{"formula": "Ga2PdPtZr2", "sg": "P-6m2", "xc": "GGA-PBEsol", "remark": "without LO-TO splitting", "top optical phonon [cm⁻¹]": 259}
{"formula": "FeCo7", "sg": "Fmmm", "xc": "MEAM (force field)", "remark": "without LO-TO splitting", "top optical phonon [cm⁻¹]": 306}
{"formula": "CrIrNiTa", "sg": "Pmmm", "xc": "GGA-PBEsol", "remark": "without LO-TO splitting", "top optical phonon [cm⁻¹]": 271}
{"formula": "TaPt6Sn", "sg": "P4/mmm", "xc": "HSE06", "remark": "without LO-TO splitting", "top optical phonon [cm⁻¹]": 177}
{"formula": "PdPb3P4", "sg": "I-42m", "xc": "SevenNet-l3i5 (machine-learned potential)", "remark": "without LO-TO splitting", "top optical phonon [cm⁻¹]": 272}
{"formula": "ZnCdS4", "sg": "P21/c", "xc": "GGA-PBEsol", "remark": "without LO-TO splitting", "top optical phonon [cm⁻¹]": 486}
{"formula": "ZrTiSi2Se2", "sg": "P4mm", "xc": "SOGGA", "remark": "without LO-TO splitting", "top optical phonon [cm⁻¹]": 373}
{"formula": "HgP2Rb4", "sg": "R-3m", "xc": "vdW-DF-cx", "remark": "without LO-TO splitting", "top optical phonon [cm⁻¹]": 352}
{"formula": "C8H8Fe2N8O4S2", "sg": "P-1", "case": "at 0.5 GPa", "xc": "rVV10", "remark": "doubtful: the cell isn't fully relaxed; without LO-TO splitting", "top optical phonon [cm⁻¹]": 3141}
{"formula": "InSbS2", "sg": "P4/mmm", "xc": "MACE-MPA-0 (machine-learned potential)", "remark": "without LO-TO splitting", "top optical phonon [cm⁻¹]": 169}
{"formula": "AuCu3S2", "sg": "R32", "xc": "GGA-PBEsol", "remark": "without LO-TO splitting", "top optical phonon [cm⁻¹]": 395}
{"formula": "BiCa2Pb2SbSe", "sg": "I4mm", "xc": "PET-MAD-S 1.6 (machine-learned potential)", "remark": "without LO-TO splitting", "top optical phonon [cm⁻¹]": 248}
{"formula": "Ba2S5Zr2", "sg": "P4/mmm", "xc": "LDA", "remark": "without LO-TO splitting", "top optical phonon [cm⁻¹]": 457}
{"formula": "ZrRuCoMg", "sg": "F-43m", "xc": "GGA-PBEsol", "remark": "without LO-TO splitting", "top optical phonon [cm⁻¹]": 318}
{"formula": "Zr4HfSiN2", "sg": "P-6m2", "xc": "SevenNet-0 (machine-learned potential)", "remark": "without LO-TO splitting", "top optical phonon [cm⁻¹]": 422}
{"formula": "C12H16Cl4N2O6Pt", "sg": "P-1", "case": "at 2 GPa", "xc": "rVV10", "remark": "without LO-TO splitting", "top optical phonon [cm⁻¹]": 3500}
{"formula": "NiCo3Ag3Cu", "sg": "P-4m2", "xc": "PET-OMat-S (machine-learned potential)", "remark": "without LO-TO splitting", "top optical phonon [cm⁻¹]": 232}
{"formula": "UReB3", "sg": "P63/mmc", "case": "+3.6% biaxial strain in the (0001) plane", "xc": "LDA+SOC", "remark": "without LO-TO splitting", "top optical phonon [cm⁻¹]": 868}
{"formula": "Mg3RuPd2InPb2", "sg": "Amm2", "xc": "PET-MAD-S 1.6 (machine-learned potential)", "remark": "without LO-TO splitting", "top optical phonon [cm⁻¹]": 232}
{"formula": "AlCoPtTi", "sg": "F-43m", "xc": "WC", "remark": "without LO-TO splitting", "top optical phonon [cm⁻¹]": 304}
{"formula": "Li2Rb2SeTe", "sg": "P4mm", "xc": "SevenNet-0 (machine-learned potential)", "remark": "without LO-TO splitting", "top optical phonon [cm⁻¹]": 281}
{"formula": "CoRh4", "sg": "I4/m", "xc": "SevenNet-0 (machine-learned potential)", "remark": "without LO-TO splitting", "top optical phonon [cm⁻¹]": 211}
{"formula": "C10H24Cu2N4O8", "sg": "P-1", "xc": "PET-OMat-S+D3(BJ) (machine-learned potential)", "remark": "not the ground state; without LO-TO splitting", "top optical phonon [cm⁻¹]": 3104}
{"formula": "Mg4Pt2PdAu", "sg": "R-3m", "xc": "PET-OMat-S (machine-learned potential)", "remark": "without LO-TO splitting", "top optical phonon [cm⁻¹]": 288}